Calculated properties

- Zr3Se (space group Cmcm), +4.5% axial strain in the [010] direction: MACE-MPA-0 (machine-learned potential) strain energy per atom 14.22 meV per atom, uniaxial stress σ (positive in tension) 4.469 GPa
- In3Ga4P4As3 (space group R3m): SevenNet-l3i5 (machine-learned potential) C44 29.21 GPa, polycrystalline Poisson's ratio ν (Hill average) 0.264, Vickers hardness HV from an empirical formula 4.889 GPa, speed of sound (longitudinal, polycrystalline) 4.630 km s⁻¹, shear sound speed (polycrystalline) 2.622 km s⁻¹, θD from the mean sound velocity 298.9 K
- LaCuSbS (space group R-3m): PBEsol V/N 24.3 Å^3/atom
- CdSn3S3Se (space group R3m), same cell size and shape as CdPb3S3Se: r²SCAN calculated band gap 0.73 eV
- orthorhombic ZnSiN2 (space group Pna21), +3.6% shear strain between [100] and [010]: HSE06 calculated band gap 4.81 eV
- GeF2 (space group P4/nmm): PBEsol calculated smallest direct gap 3.526 eV
- Ag5PdAl9 (space group R3), +3.6% biaxial strain in the (10-10) plane: HSE06 calculated band gap 0.00 eV
- CrAg3Te4 (space group P-42m): PBEsol V/N 26.2 Å^3/atom
- SrPtPb (space group P63/mmc): PBEsol (remark: doubtful: it relaxed to a cell whose proportions differ from the given one's by over 8%) average DOS within approximately ±0.2 eV of the Fermi level 0.440 states/eV per atom, relative total energy (P213 phase taken as zero) -31.89 meV per atom
- AlAsSSe3 (space group P1), -0.8% uniaxial strain along [010]: HSE06 unit-cell parameter a 5.896 Å, b lattice parameter 5.971 Å, lattice parameter c 6.234 Å, ρ 3.738 g/cm3, mean nearest-neighbour distance 2.273 Å, shortest bond length from As to its first coordination sphere 2.190 Å
- C2As2F12N2Te4 (space group P21/c), at 2 GPa: HSE06+D3(BJ) calculated band gap 2.07 eV
- LaCoSb (space group I41md): HSE06 (remark: doubtful: it relaxed to a cell whose proportions differ from the given one's by over 8%) formation energy -0.51 eV/atom
- TaWNiAl5 (space group Pmm2): MACE-MPA-0 (machine-learned potential) Hill shear modulus 70.49 GPa, E_VRH 184.8 GPa, polycrystalline Poisson's ratio ν (Hill average) 0.311, speed of sound (longitudinal, polycrystalline) 5.693 km s⁻¹, shear sound speed (polycrystalline) 2.981 km s⁻¹, θD from the mean sound velocity 406.1 K
- Mg6SSeTe4 (space group P3m1), shear strain of +3.38% between the [0001] and [11-20] directions: PBEsol+D3 direction-averaged hole mass mh (harmonic mean) 0.547 m₀
- SiH4 (silane) (space group I-43m): vdW-DF2 C11 5.49 GPa, C12 5.24 GPa, C44 6.03 GPa
- LaFeIrGa2 (space group I-4m2): MACE-MPA-0 (machine-learned potential) (remark: doubtful: it relaxed to a cell whose proportions differ from the given one's by over 8%) bulk modulus B 85 GPa